Simulation summary

* Sn4ZnRu (space group I4/mcm): r²SCAN lattice constant a 6.781 Å, lattice constant c 10.93 Å
* InAl5P2As4 (space group Pm), Pb substituting for In, 1 in 4: r²SCAN lattice constant a 6.968 Å, lattice constant b 4.013 Å, lattice constant c 9.907 Å, mean distance from the doped site to its 4 nearest neighbours 2.718 Å, change in volume per atom 0.804 %